Computed values

[PBEsol] Zn5Mg2O7 (Cm), (001) biaxial strain, ε = -2.4%: hole mass (harmonic mean over directions) = 0.668 m_e, energy relative to the unstrained cell = 9.591 meV/atom, mean in-plane stress, positive in tension = -5.155 GPa
[PBEsol] ordered PbHf0.5Zr0.5O3 (P4/mmm) (remark: doubtful): hole mass (harmonic mean over directions) = 0.714 m_e
[PBEsol] spinel Rh2MgO4: hole mass (harmonic mean over directions) = 2.778 m_e
[PBEsol] Li4SiO4 (Cmcm): hole mass (harmonic mean over directions) = 2.671 m_e, shear modulus (Hill average) = 55.84 GPa, Young's modulus (Hill average) = 140.1 GPa, Poisson's ratio (Hill average) = 0.254, longitudinal speed of sound in a polycrystal = 8.303 km/s [experiment: Li4SiO4 (P21/m): Young's modulus = 138 GPa (ceramic), Poisson's ratio = 0.24 (polycrystal, 293 K, 10% porosity)]
[revPBE+D3] ordered CuIn0.5Al0.5O2 (P312) (remark: doubtful): hole mass (harmonic mean over directions) = 3.056 m_e
[PW91] NbTaAgLiO6 (R3), fixed NaLiTaNbO6 cell (remark: doubtful): hole mass (harmonic mean over directions) = 1.948 m_e
[PW91] HgSO4 (Pmn21) (remark: doubtful): hole mass (harmonic mean over directions) = 1.500 m_e
[PBEsol] pyrite-type RuS2 (Pa-3), at 9 GPa: hole mass (harmonic mean over directions) = 0.863 m_e
[PBE+D3(BJ)] GaLiBr4 (Cmmm): hole mass (harmonic mean over directions) = 1.087 m_e
[GLLB-SC] TiSi2O6 (C2), (001) biaxial strain, ε = -3%: hole mass (harmonic mean over directions) = 2.828 m_e
[WC] ordered Na0.6Li0.4Cl (C2/m) (remark: doubtful): hole mass (harmonic mean over directions) = 1.404 m_e
[PBE] Cd4S3Se (R3m), -1% biaxial strain in the (0001) plane: hole mass (harmonic mean over directions) = 0.316 m_e, energy relative to the unstrained cell = 1.827 meV/atom, mean in-plane stress, positive in tension = -0.913 GPa
[PBE+D3] SnS2, sheet: hole mass (harmonic mean over directions) = 0.432 m_e
[r2SCAN] elpasolite-type InAgCs2F6, -3% strain applied along the [001] axis: hole mass (harmonic mean over directions) = 2.060 m_e, energy relative to the unstrained cell = 3.063 meV/atom, uniaxial stress, positive in tension = -1.734 GPa
[revPBE] FeMgPbH6 (F-43m), at p = 12 GPa (remark: doubtful): hole mass (harmonic mean over directions) = 2.309 m_e
[PBE] orthorhombic FeS2, +1.6% strain applied along the [001] axis (remark: doubtful): hole mass (harmonic mean over directions) = 1.534 m_e
[revPBE] Ti2SnPbO6 (P4/mmm), fixed PbSnZr2O6 cell: hole mass (harmonic mean over directions) = 0.683 m_e
[r2SCAN] Ga4Br7 (R-3m), (0001) biaxial strain, ε = +1.5%: hole mass (harmonic mean over directions) = 2.811 m_e, energy relative to the unstrained cell = 1.135 meV/atom, mean in-plane stress, positive in tension = 0.473 GPa
[PBEsol] HgPb3S4 (R-3m): hole mass (harmonic mean over directions) = 0.516 m_e
[GLLB-SC] ordered In0.5Al0.5GaO3 (R3), +3% strain applied along the [1-100] axis (remark: doubtful): hole mass (harmonic mean over directions) = 2.328 m_e
[PW91] GeBi2Te4, sheet, +2% uniaxial strain along a shortest lattice vector: hole mass (harmonic mean over directions) = 0.697 m_e
[PBE+D3(BJ)] Hg4GaVO8 (F222) (remark: doubtful: the differences between the cells may be largely numerical noise or rounding): hole mass (harmonic mean over directions) = 3.103 m_e
[PBE] Ti2ZrPb3O9 (Pm) (remark: doubtful): hole mass (harmonic mean over directions) = 0.598 m_e
[PBEsol] ordered Cd0.5Zn0.5Te (P3m1): hole mass (harmonic mean over directions) = 0.181 m_e